First-principles data

According to r2SCAN+rVV10, the reaction HfCl4 → HfCl3* + Cl* at a full inhibitor layer of 3-hexyne (bound by hexyne → C6H9* + ½ H2; 3.2 per nm²), less one molecule per cell, on pristine Ru(0001) (cell footprint 1.57 nm²) has a reacting Hf···Cl separation at the transition state of 3.20 Å, a reacting Hf···Ru separation at the transition state of 3.02 Å and a reacting Cl···Ru separation at the transition state of 2.43 Å.